Simulation summary

Formula  System  Method  Remark  Nuclear quadrupole coupling constant C_Q of ¹⁷O [MHz]
amorphous Ga2O3 (a-Ga2O3)  O atom (bonded to 3 Ga; 3.11 Å from the defect) at an O vacancy holding one H (charge +1; as H on metal; the missing O was bonded to 3 Ga; nearest metals Ga at 1.9 Å, Ga at 2.2 Å, Ga at 2.6 Å, Ga at 2.7 Å and Ga at 2.9 Å)  HSE06 on r2SCAN geometries  such values missed their lab check; a learned potential made the glass  5.39